Sr2OsGa in R3m
functional: DFT (PBEsol)
lowest optical phonon at the zone centre (negative if imaginary): 77.24 cm⁻¹
resistivity from phonons at 300 K (in the basal plane): 26.23 μΩ cm
resistivity from phonons at 300 K (along c): 30.37 μΩ cm
electron-phonon coupling constant λ: 0.250
electrons' mean free path at 300 K: 8.444 nm

Mg2ScAg3 in P4/mmm
functional: HSE12s
theoretical band gap: 0.00 eV

ZrPbO4 in Cmmm
functional: RS-DDH
theoretical smallest direct gap: 2.492 eV

ScRhSe in F-43m
functional: DFT (PBEsol)
bulk modulus: 127 GPa

ZrPtSe3Te in P3m1
functional: rVV10
density of states within about 0.2 eV of the Fermi level: 0.221 states/eV per atom

CsPbO6I in P312
functional: hybrid DFT (HSE06)
energy of formation: -0.72 eV/atom

CaAg3Ga2 in Cmmm, +1% isotropic strain within the (001) plane
functional: DFT (r2SCAN)
lowest optical phonon at the zone centre (negative if imaginary): 53.05 cm⁻¹

Rb2NaTiOF5 in I4mm
functional: r2SCAN+D3(BJ)
theoretical band gap: 4.56 eV